Calculated properties

Compound  Space group  Case  Theory  Remark  Result
Hf5 Ru4 Zn1  P4/mmm  (110) surface, thickness t = 9.1 Å  hybrid DFT (HSE06)  -  density of states within about 0.2 eV of the Fermi energy 0.547 states/eV per atom
GaAl2P3  C2221  (110) surface, 10.4 Å film  DFT (LDA)  doubtful: it includes the strain energy of another functional's geometry  specific surface energy 1.64 J/m²
Ag1 Cs2 F6 Rh1  Fm-3m  (110) surface, thickness t = 9.3 Å  DFT-PBEsol  -  specific surface energy 0.38 J/m²
Mn1 N4 P1 Zn2  Fmm2  In at the Zn position (In(Zn)), 1/8 substitution  DFT (LDA)  doubtful: it includes the strain energy of another functional's geometry  substitution energy 0.99 eV
C1 S1 Y2  R-3m  P at the C position (P(C)), 1/7 substitution  DFT-PBEsol  -  density of states within about 0.4 eV of the Fermi energy 0.115 states/eV per atom
C6 N2 Ti7 W1  Pm  -  DFT (r2SCAN)  -  cell length a 5.270 angstrom; b-axis length 3.045 angstrom; c 10.10 angstrom
Mn2 O6 Pb1  P-31m  -  DFT-PBEsol  not the ground state  isotropic aggregate V_S 3.144 km s⁻¹; Debye temperature Θ_D from the average sound velocity 468.5 K
As1 Pd1 Zr1  P6₃/mmc  Hf at the Zr position (Hf(Zr)) (site 1 of 2), 1/16 substitution  r2SCAN+D3(BJ)-ATM  -  substitution energy 0.54 eV
Ir1 Pt1 Si2 Zr2  Pmn2₁  (100) surface, thickness t = 7.8 Å  DFT (r2SCAN)  -  density of states within about 0.2 eV of the Fermi energy 0.641 states/eV per atom
Ge7 S3 Se2 Te2  Cm  neutral Se on the Te site (Se(Te)) (site 2 of 2), 42-atom supercell  GW (G₀W₀@PBEsol)  -  calculated widest gap in the density of states around E_F 0.239 eV; calculated highest occupied to lowest unoccupied eigenvalue gap 0.239 eV
Hf2 Te9 Ti1  P-1  -  HSE12s  doubtful: it includes the strain energy of another functional's geometry  ΔH_mix relative to HfTe₃ (P21/m) and TiTe₃ (P21/m) 5.878 meV/atom
Ge4 Hf2 Mn3  Fmmm  -  r2SCAN-L  -  density of states within about 0.4 eV of the Fermi energy 0.409 states/eV per atom; spin polarisation in the vicinity of the Fermi level 9.85 %; largest on-site spin moment 2.305 μB
Cd3 S1 Te3 Zn1  Amm2  neutral Te on the S site (Te(S)), 32-atom supercell  hybrid DFT (HSE06)  -  calculated widest gap in the density of states around E_F 1.042 eV; calculated highest occupied to lowest unoccupied eigenvalue gap 1.042 eV
Cs1 F6 Fe1 Ga1  P312  (11-20) surface, thickness t = 10.8 Å  DFT (LDA)  doubtful: it includes the strain energy of another functional's geometry  specific surface energy 0.54 J/m²
Ag3 Sn1 Sr2 Zn4  C222  Ga at the Zn position (Ga(Zn)) (site 1 of 3), 1/12 substitution  MACE-MPA-0 (machine-learned potential)  -  substitution energy -0.23 eV
PtPd3Te8  P-3m1  S substituting for Te (site 4 of 4), 12.5% S  DFT (r2SCAN)  -  density of states within about 0.4 eV of the Fermi energy 0.433 states/eV per atom